[rVV10] skutterudite RhSb3: unit-cell parameter a = 9.479 Å [measured: a = 9.232 Å (skutterudite, 298 K)]